Calculations on an In atom (bonded to 5 O; 3.51 Å from the defect) at interstitial H (charge -1; as H on metal; nearest metals Zn at 1.6 Å, Zn at 1.7 Å, Ga at 2.7 Å, In at 2.9 Å and In at 3.3 Å) in melt-quenched amorphous InGaZnO<sub>4</sub> (quench rate 3 K/ps) with r2SCAN (remark: such values missed their lab check, which had only other elements; a learned potential made the glass; usually not the lowest form at this charge) yield a ¹¹⁵In nuclear quadrupole coupling constant (C_Q) of -66 MHz and an asymmetry parameter η of the electric field gradient tensor of 0.54.
With ωB97M-V//r²SCAN+rVV10, we obtain for the Si<sub>2</sub>H<sub>6</sub>/amorphous SiO<sub>2</sub> adsorption system, dried surface with strained, exposed silicon and 1.4 free OH per nm² (associative (non-dissociative) adsorption at 0.69 nm⁻²) (remark: the same calculation in r2SCAN+rVV10 missed its lab check; one small patch, and a learned potential made the glass; the surface is metastable, as it has a lower form; at best metastable, as a reacted form is lower in r2SCAN+rVV10) an E<sub>slab</sub>+ads − E<sub>slab</sub> − E<sub>ads</sub>,free of -0.58 eV.
With r²SCAN on HSE06 geometries, we obtain for Al on the Hf site in polar orthorhombic hafnium dioxide (Pca2<sub>1</sub>) (charge 0, spin 1/2, about C1 symmetry, nucleus: Hf with 7 O at 2.01 to 2.36 Å, 2.36 Å from the atom with the most spin) (remark: a lower, rearranged state exists; the electron may be partly the host's own; the isotropic part lacks core polarization) a Hf-177 isotropic HFCC of -9.51 MHz and an axial part (A∥ − A<sub>iso</sub>)/2 of the ¹⁷⁷Hf hyperfine tensor of 0.09 MHz.
With RPBE//r²SCAN+rVV10, we obtain for a full inhibitor layer of (dimethylamino)dimethyl(octyl)silane (bound by SiMe2(nOct)(NMe2) → SiC12H28N* + ½ H2) on Mo(110) (clean surface) (1.54 nm² supercell, coverage of 2.6 molecules/nm²) (remark: r2SCAN+rVV10 missed its lab check on layers' densities and losses) a mean reaction energy, ΔE<sub>rxn</sub>, per molecule of 1.72 eV and a reaction energy of re-inserting the least stable molecule into the layer of 2.90 eV.
With transition-state theory on r²SCAN+rVV10 with PBEsol's prefactor, we obtain for a single Cu adatom at a B step (with a triangular microfacet) of Ru(0001) (remark: this method missed its lab check on barriers; the program warned about an electronic state; the slab's magnetism may be an artefact) a rate constant k(25 °C) per path for descent of the step by hopping of 190 s⁻¹, a rate constant k(100 °C) per path for descent of the step by hopping of 20000 s⁻¹, a rate constant k(250 °C) per path for descent of the step by hopping of 3.8e+06 s⁻¹ and a rate constant k(400 °C) per path for descent of the step by hopping of 7.1e+07 s⁻¹.
Calculations on Ru migration by the vacancy mechanism in fcc Ir (Fm-3m) (path: the lowest for long-range travel, on Ir's site, paired with a vacancy of Ir) with r2SCAN yield an E<sub>m</sub> of 2.71 eV.
Calculations on the gas-phase dissociative electron attachment e⁻ + MoO2Et → Mo(O)Et + O⁻ with CCSD(T)//ωB97X-D3(BJ) (remark: not checked against measurements; some of this molecule's thresholds have a large triples correction) yield a thermochemical threshold at 0 K of 5.51 eV.
Calculations on butanal adsorbed on Si(100)-(2×1), with one H on each dimer atom (coverage 0.85 per nm², intact) with HSE06-D3//r²SCAN+rVV10 (remark: not checked against measurements; at best metastable, as a reacted form is lower in r2SCAN+rVV10) yield an E<sub>slab</sub>+ads − E<sub>slab</sub> − E<sub>ads</sub>,free of -0.40 eV.